## gas-phase dissociative ionization e⁻ + SiCl3(OMe) → SiCl3⁺ + OCH3 + 2 e⁻
B2GP-PLYP-D3(BJ)//ωB97X-D3(BJ) results
remark: not checked against measurements
thermochemical threshold energy at 0 K: 12.85 eV

## CH3CH* + O* → CH3C* + OH* step on the (0001) surface of Co
rev-vdW-DF2 results
C-H distance in the transition state (breaking bond): 1.96 Å
H-O distance in the transition state (forming bond): 1.47 Å
magnitude of the transition state's imaginary frequency (rigid slab): 1001 cm-1
net Bader charge on the adsorbate in the transition state: -1.09 e
zero-point correction to the forward barrier: -0.11 eV

## Si(NH2)3-NHSiH3 in water, before any attack on the bond shown by the dash
ωB97M-V/SMD//B3LYP-D4 results
Si-N Wiberg bond order (bond to the leaving group): 0.74
intrinsic atomic orbital charge on the central Si: 1.74 e
intrinsic atomic orbital charge on the leaving N: -1.20 e
HOMO energy: -9.282 eV
LUMO energy (may be a diffuse state): 0.824 eV

## gas-phase ion-pair formation e⁻ + Al(C5Me5)Me2 → AlMe2⁺ + C5Me5⁻ + e⁻
ωB97M-V//ωB97X-D3(BJ) results
remark: not checked against measurements
thermochemical threshold energy at 0 K: 8.13 eV

## the reaction MoO(HCl)N* → MoON* + HCl* on Mo/N-terminated β-Mo2N(001)
harmonic transition-state theory on r2SCAN+rVV10//rev-vdW-DF2 results
remark: the same calculation in rev-vdW-DF2 missed its lab check on barriers
log10 of the forward rate constant in s⁻¹ (200 °C): 7.1
log10 of the forward rate constant in s⁻¹ (300 °C): 8.1
log10 of the forward rate constant in s⁻¹ (400 °C): 8.9
log10 of the backward rate constant in s⁻¹ (300 °C, per site at unit coverages): 7.8

## Nb segregated at the Σ9 (114)[1-10] symmetric tilt grain boundary in bcc Mo, substituting for Mo 2.1 Å from the boundary plane, one solute atom per 0.84 nm²
DFT-r2SCAN results
remark: this method missed its lab check
segregation energy from a substitutional site in bulk Mo (negative if bound): 0.05 eV

## the gas-phase reaction Co(Me-amd)2 → CoH(Me-amd) + CH3NC(CH3)NCH2, Me-amd: N,N'-dimethylacetamidinate
transition-state theory on ωB97M-V with Lindemann falloff results
remark: this method missed its lab check on main-group rates; the saddle lies below the separated products; a ground state's spin is unsure; a bond opens before this saddle, over an unknown barrier
log10 of an upper bound on the rate constant in s⁻¹ (300 °C, in 100 Pa of N2): -3.9

## cyclo-C(CHCH3)CHCHCHCH/NiAl(110) (Al/Ni termination)
rev-vdW-DF2 results
remark: this method missed its lab check on binding energies
harmonic free energy of adsorption at 10 Pa (200 °C): 0.06 eV
harmonic free energy of adsorption at 10 Pa (300 °C): 0.36 eV
harmonic free energy of adsorption at 10 Pa (400 °C): 0.65 eV

## a free-standing (-111) film of 6 cation layers cut from monoclinic (P21/c) HfO2, bare, doped with 1 Mg for Hf and 1 O vacancy per 44 Å² cell, dopants in the second cation layer
r2SCAN on r2SCAN+rVV10 geometries results
remark: the same calculation in r2SCAN+rVV10 missed its lab check
segregation energy from the film's middle (negative if favorable): -0.290 eV per Mg

## clean TiN(100) surface, O atom (bonded to H, and to Ti of the surface) of intact adsorbed OH, coverage 0.86 per nm²
PBEsol ΔSCF on r2SCAN+rVV10 geometries results
remark: its lab check passed, but had no case like this
core-level O 1s binding energy (from the Fermi level, calibrated to one measured line): 531.12 eV

## single K adatom on suspended graphene with a Stone–Wales (55-77) defect
r2SCAN+rVV10 results
remark: not checked against measurements
barrier to pass through the sheet from where it lands: 11.85 eV

## Hf(OiPr)4 adsorbed on Ru(0001), with a quarter layer of O in hcp hollows (2×2), coverage 0.57 per nm², intact
r2SCAN+rVV10 results
net Bader charge on the adsorbate: 0.15 e
work function change on adsorption: -1.05 eV

## gaseous Se(NH2), name: amidoselenium
ωB97M-V//ωB97X-D3(BJ) results
remark: spin-contaminated
Se 4p share of the orbital emptied by vertical ionization: 74 %
N 2p share of the orbital emptied by vertical ionization: 25 %
root-mean-square radius of the orbital emptied by vertical ionization: 1.5 Å

## substitutional F on the Se site in freestanding 1T-PtSe2 monolayer
r2SCAN+rVV10 results
most stable charge with Fermi level in mid gap: 0.00 e

## anatase TiO2 in I41/amd, interstitial N
G0W0 from r2SCAN + r2SCAN relaxation energies results
remark: a lower state may be missing; the host's gap is unsure; not converged with the cell's size; not checked against measurements
transition level above valence band (+3/+2): 2.13 eV

## CF2 adsorbed on bare GaN(10-10), coverage 1.01 per nm², intact
r2SCAN+rVV10 results
remark: a bond of the surface opens
net Bader charge on the adsorbate: -0.06 e
vacuum level shift on adsorption: 0.43 eV

## wurtzite AlN with Ca on 4.17% of the cation sites and Ta on 2.08% of the cation sites, stress-free, one quasi-random Al45Ca2TaN48 cell, single domain
DFT-r2SCAN results
remark: not checked against measurements
piezoelectric constant e33: 1.55 C/m²
piezoelectric constant e31: -0.58 C/m²
piezoelectric constant e15: -0.31 C/m²
piezoelectric constant e31,f of a clamped film: -1.09 C/m²

## gaseous Fe(cod)(CO)3, cod: 1,5-cyclooctadiene
PBE0-D3(BJ) results
shortest Fe-C distance (centre to ligand): 1.751 Å
longest Fe-C distance (centre to ligand): 2.187 Å
intrinsic atomic orbital charge on the central Fe: 0.62 e
Bader charge on the central Fe: 0.72 e

## H-terminated Si0.5Ge0.5(100)-(2×1) (one H per dimer atom), surface Ge atom (bonded to H and 2 Ge, and to C of the adsorbate; 0.1 Å above the adsorbate-free surface's top heavy atom) beside reacted CF2 (inserted into a surface Ge-Si bond), coverage 0.82 per nm²
HSE06 ΔSCF on r2SCAN+rVV10 geometries results
remark: one random arrangement of the alloy; a 3p hole stands in for the 3d one; other products may be lower
core-level Ge 3d5/2 binding energy (from the vacuum level of the adsorbate-free surface, calibrated to one measured line): 34.12 eV
core-level Ge 3d5/2 binding-energy shift (relative to the substrate's own line): 0.43 eV

## a Si dangling bond (backed by two Ge and one Si) with added Br near the interface of HfO2/SiO2 on Si0.75Ge0.25(001) strained to Si, 0.6 Å into the Si0.75Ge0.25 from interface 4, the lower (001) face of Si0.75Ge0.25 against SiO2
DFT-HSE06 results
remark: one site in one model
net spin moment (charge state 0): 0.00 μB
length of the Br atom's shortest bond, to Si (charge state 0): 2.247 Å
intrinsic atomic orbital (IAO) charge of the Br atom (charge state 0): -0.17 e

## scission of the Si-N bond of Si(NHSiH3)3-NH2 (a Si3N4 model cluster) by OH⁻ in aqueous solution, 3 further explicit waters, etchant at 1 mol/L, associative path
ωB97M-V/C-PCM//B3LYP-D4 results
remark: this method missed its lab check; ωB97M-V's Si-N barriers are far below those from measured etch rates
Gibbs energy barrier at 25 °C (largest rise from the reactants or any minimum reached first): 57.9 kJ/mol
log10 of the Eyring rate per bond in s⁻¹ (25 °C, 1 mol/L of etchant): 2.6

## iridium (Ir) in Fm-3m, (335) surface, unreconstructed, vicinal to (111)
RPBE on rescaled PBEsol geometries results
remark: not checked against measurements
surface energy: 2.38 J/m2

## aqueous oxidation of the Si-Si bond of SiH(GeH3)2-SiH3 (a cluster model of SiGe) by peracetic acid, 3 further explicit waters, etchant at 1 mol/L, one-step oxidation
LC-ωPBE-D3(BJ)/SMD//B3LYP-D4 results
remark: this method missed its lab check
Gibbs energy barrier at 25 °C (largest rise from the reactants or any minimum reached first): 131.4 kJ/mol
log10 of the Eyring rate per bond in s⁻¹ (25 °C, 1 mol/L of etchant): -10.2

## amorphous HfO2 on amorphous SiO2, Hf atom (bonded to 7 O at 2.04 to 2.25 Å; 6.1 Å into the amorphous HfO2 from the interface) in a stack
HSE06 ΔSCF results
remark: atoms' shifts narrowly missed their lab check; one small model of the interface; the frozen core made Hf's shifts 21% too large in test molecules
core-level Hf 4f binding-energy shift (relative to the mean line inside the amorphous HfO2): -0.04 eV